When a free-standing 0.42 nm diameter [0001] nanowire of Ni2Al3 [P-3m1] (5 atoms per repeat, as Al3Ni2, 300 K, current along the wire) is calculated with PBEsol on rescaled r²SCAN geometries (remark: not checked against measurements; run without spin, though it may be magnetic), the ballistic conductance is 2.50 G₀, the ballistic conductance per cross-sectional area is 1.39 ×10¹⁵ S/m², the ratio to the bulk's ballistic conductance per area is 3.02 and the ratio to the bulk's conductivity (at the same constant relaxation time) is 2.06. When an unsupported nanowire of diameter 0.76 nm with its axis along [100], made of cubic HfN [Fm-3m, no. 225] (longitudinal transport at 300 K, one 18-atom Hf9N9 unit per period) is calculated with PBEsol on rescaled r²SCAN geometries (remark: not checked against measurements), the ballistic conductance is 6.44 G₀, the ballistic conductance per cross-sectional area is 1.10 ×10¹⁵ S/m², the ratio to the bulk's ballistic conductance per area is 1.02 and the ratio to the bulk's conductivity (at the same constant relaxation time) is 0.819. We ran DFT (r2SCAN) on an unsupported nanowire of diameter 1.21 nm with its axis along [110], made of tetragonal Ru2Al3 [I4/mmm, no. 139] (longitudinal transport at 300 K, one 37-atom Al22Ru15 unit per period) (remark: not checked against measurements; magnetic here, unlike the bulk, perhaps spuriously; functionals differ widely on its moments) and found that its ballistic conductance is 5.25 G₀, its ballistic conductance per cross-sectional area is 0.354 ×10¹⁵ S/m², its ratio to the bulk's ballistic conductance per area is 0.690, its ratio to the bulk's conductivity (at the same constant relaxation time) is 0.379 and its share of the ballistic conductance in the majority spin channel is 58 %. We ran RPBE on rescaled r²SCAN geometries on a free-standing 0.94 nm diameter [111] nanowire of OsSi [Pm-3m] (28 atoms per repeat, as Os14Si14, 300 K, current along the wire) (remark: not checked against measurements) and found that its ballistic conductance is 6.89 G₀, its ballistic conductance per cross-sectional area is 0.749 ×10¹⁵ S/m², its ratio to the bulk's ballistic conductance per area is 1.51 and its ratio to the bulk's conductivity (at the same constant relaxation time) is 0.441. We ran RPBE on rescaled r²SCAN geometries on an unsupported nanowire of diameter 2.04 nm with its axis along [100], made of tetragonal MoSi2 [I4/mmm, no. 139] (longitudinal transport at 300 K, one 78-atom Mo26Si52 unit per period) (remark: not checked against measurements; functionals differ widely on its moments; its moments gain little, and may vanish with more k-points) and found that its ballistic conductance (Fermi level shifted by -0.2 eV) is 13.5 G₀, its ballistic conductance (Fermi level shifted by -0.1 eV) is 14.3 G₀, its ballistic conductance (Fermi level shifted by +0.1 eV) is 11.0 G₀ and its ballistic conductance (Fermi level shifted by +0.2 eV) is 9.78 G₀. When a free-standing 1.3 nm diameter [100] nanowire of HfSi2 [Cmcm] (30 atoms per repeat, as Hf10Si20, 300 K, current along the wire) is calculated with DFT (r2SCAN) (remark: not checked against measurements; partly reconstructed from the ideal cut), the ballistic conductance is 4.08 G₀, the ballistic conductance per cross-sectional area is 0.238 ×10¹⁵ S/m², the ratio to the bulk's ballistic conductance per area is 0.652 and the ratio to the bulk's conductivity (at the same constant relaxation time) is 0.245. When an unsupported nanowire of diameter 0.98 nm with its axis along [100], made of cubic Rh [Fm-3m, no. 225] (21 atoms per unit cell, T = 300 K, transport along the wire axis) is calculated with DFT (r2SCAN) (remark: not checked against measurements; magnetic here, unlike the bulk, perhaps spuriously; functionals differ widely on its moments; another spin state competes), the ballistic conductance (Fermi level shifted by -0.2 eV) is 13.6 G₀, the ballistic conductance (Fermi level shifted by -0.1 eV) is 14.3 G₀, the ballistic conductance (Fermi level shifted by +0.1 eV) is 12.4 G₀ and the ballistic conductance (Fermi level shifted by +0.2 eV) is 11.0 G₀. We ran PBEsol on rescaled r²SCAN geometries on an unsupported nanowire of diameter 0.46 nm with its axis along [0001], made of hexagonal Re [P63/mmc, no. 194] (5 atoms per unit cell, T = 300 K, transport along the wire axis) (remark: not checked against measurements; the relaxation wasn't fully converged; very sensitive to the Fermi level) and found that its ballistic conductance is 0.708 G₀, its ballistic conductance per cross-sectional area is 0.335 ×10¹⁵ S/m², its ratio to the bulk's ballistic conductance per area is 0.218, its ratio to the bulk's conductivity (at the same constant relaxation time) is 0.0580 and its share of the ballistic conductance in the majority spin channel is 10 %. We ran PBEsol on rescaled r²SCAN geometries on an unsupported nanowire of diameter 0.45 nm with its axis along [100], made of cubic ZrN [Fm-3m, no. 225] (longitudinal transport at 300 K, one 6-atom Zr3N3 unit per period) (remark: not checked against measurements; run without spin, though it may be magnetic) and found that its ballistic conductance (Fermi level shifted by -0.2 eV) is 1.00 G₀, its ballistic conductance (Fermi level shifted by -0.1 eV) is 1.02 G₀, its ballistic conductance (Fermi level shifted by +0.1 eV) is 1.98 G₀ and its ballistic conductance (Fermi level shifted by +0.2 eV) is 2.01 G₀. When an unsupported nanowire of diameter 1.24 nm with its axis along [0001], made of hexagonal Pd2Si [P-62m, no. 189] (longitudinal transport at 300 K, one 30-atom Pd20Si10 unit per period) is calculated with PBEsol on rescaled r²SCAN geometries (remark: not checked against measurements), the ballistic conductance is 4.55 G₀, the ballistic conductance per cross-sectional area is 0.295 ×10¹⁵ S/m², the ratio to the bulk's ballistic conductance per area is 0.618 and the ratio to the bulk's conductivity (at the same constant relaxation time) is 0.365. When an unsupported nanowire of diameter 1.94 nm with its axis along [110], made of cubic NiAl [Pm-3m, no. 221] (longitudinal transport at 300 K, one 102-atom Al51Ni51 unit per period) is calculated with DFT (r2SCAN) (remark: not checked against measurements), the ballistic conductance is 22.5 G₀, the ballistic conductance per cross-sectional area is 0.590 ×10¹⁵ S/m², the ratio to the bulk's ballistic conductance per area is 0.574 and the ratio to the bulk's conductivity (at the same constant relaxation time) is 0.330. We ran PBEsol on rescaled r²SCAN geometries on an unsupported nanowire of diameter 1.56 nm with its axis along [2-1-10], made of hexagonal TaN [P-6m2, no. 187] (longitudinal transport at 300 K, one 52-atom Ta26N26 unit per period) (remark: not checked against measurements) and found that its ballistic conductance (Fermi level shifted by -0.2 eV) is 10.5 G₀, its ballistic conductance (Fermi level shifted by -0.1 eV) is 11.8 G₀, its ballistic conductance (Fermi level shifted by +0.1 eV) is 11.4 G₀ and its ballistic conductance (Fermi level shifted by +0.2 eV) is 11.2 G₀. We ran PBEsol on rescaled r²SCAN geometries on a free-standing 0.87 nm diameter [110] nanowire of Mo3Si [Pm-3n] (28 atoms per repeat, as Mo21Si7, 300 K, current along the wire) (remark: not checked against measurements) and found that its ballistic conductance (Fermi level shifted by -0.2 eV) is 2.35 G₀, its ballistic conductance (Fermi level shifted by -0.1 eV) is 2.99 G₀, its ballistic conductance (Fermi level shifted by +0.1 eV) is 3.11 G₀ and its ballistic conductance (Fermi level shifted by +0.2 eV) is 2.62 G₀. We ran DFT (r2SCAN) on an unsupported nanowire of diameter 0.78 nm with its axis along [100], made of orthorhombic TiSi2 [Cmcm, no. 63] (longitudinal transport at 300 K, one 12-atom Ti4Si8 unit per period) (remark: not checked against measurements; magnetic here, unlike the bulk, perhaps spuriously) and found that its ballistic conductance (Fermi level shifted by -0.2 eV) is 3.26 G₀, its ballistic conductance (Fermi level shifted by -0.1 eV) is 3.11 G₀, its ballistic conductance (Fermi level shifted by +0.1 eV) is 3.18 G₀ and its ballistic conductance (Fermi level shifted by +0.2 eV) is 3.34 G₀.